AgScSe₂ in P2₁2₁2₁ | r2SCAN | highest principal lattice thermal conductivity (LTC) at 300 K from an r2SCAN phonon BTE calculation: 0.91 W/(m K)
CaGa2N2 in R-3m | r2SCAN | highest principal lattice thermal conductivity (LTC) at 300 K from an r2SCAN phonon BTE calculation: 23.39 W/(m K)
BaTh2S5 in P21/c | r²SCAN+rVV10 | highest principal lattice thermal conductivity (LTC) at 300 K from an r2SCAN phonon BTE calculation: 2.39 W/(m K)
Cd₂FeSbO₆ in P2₁/c, temperature: 300 | r2SCAN (remark: without scattering by spins) | highest principal lattice thermal conductivity (LTC) at 300 K from an r2SCAN phonon BTE calculation: 4.08 W/(m K) | lattice contribution to the thermal conductivity at 300 K (directional average, single isotope per element, r2SCAN + BTE): 3.90 W/(m K) | lattice thermal conductivity along the a axis at 300 K from the Boltzmann transport equation with r2SCAN: 4.06 W/(m K) | lattice thermal conductivity along the b axis at 300 K (BTE, r2SCAN): 3.85 W/(m K) | lattice thermal conductivity κL in the c direction at 300 K from the phonon BTE with the r2SCAN functional: 3.78 W/(m K)
ZnAl₂GeN₄ in Pmn2₁, temperature: 300 | r2SCAN | highest principal lattice thermal conductivity (LTC) at 300 K from an r2SCAN phonon BTE calculation: 77.98 W/(m K) | lattice contribution to the thermal conductivity at 300 K (directional average, single isotope per element, r2SCAN + BTE): 78.56 W/(m K) | Γ_4ph/Γ_total of heat-carrying phonons at 300 K (r2SCAN, BTE): 2.9 % | phonon MFP at 50% of cumulative κL at 300 K from the Boltzmann transport equation with r2SCAN: 619.4 nm | lattice thermal conductivity along the a axis at 300 K from the Boltzmann transport equation with r2SCAN: 76.88 W/(m K) | lattice thermal conductivity along the b axis at 300 K (BTE, r2SCAN): 65.55 W/(m K)
andalusite (Al₂SiO₅) | r2SCAN | highest principal lattice thermal conductivity (LTC) at 300 K from an r2SCAN phonon BTE calculation: 14.84 W/(m K)
ScAl2CON in R-3m | r2SCAN | highest principal lattice thermal conductivity (LTC) at 300 K from an r2SCAN phonon BTE calculation: 32.46 W/(m K)
Ca4PdO6 in R-3c | r2SCAN | highest principal lattice thermal conductivity (LTC) at 300 K from an r2SCAN phonon BTE calculation: 5.45 W/(m K)
Na2MgSiO4 in Pc | r2SCAN | highest principal lattice thermal conductivity (LTC) at 300 K from an r2SCAN phonon BTE calculation: 7.43 W/(m K)